Q: What does DD-RSH-CAM give for rock-salt CaO in Fm-3m?
A: The optical absorption threshold at 10 per micron is 7.412 eV, the reflectivity at 589 nm is 7.341 %, the real part of the complex refractive index at 589 nm is 1.743, the absorption index k at 589 nm is 0.000, the real part of the complex refractive index at 193 nm is 1.976 and the absorption index k at 193 nm is 0.000.
Measurements on it find a refractive index of 1.838 (free lime in clinker).

Task: estimate the PBEsol+DMFT result for hexagonal Ta6FeP2 in No. 189 (+3.38% shear strain between [1-100] and [11-20]).
Answer: theoretical band gap 0.00 eV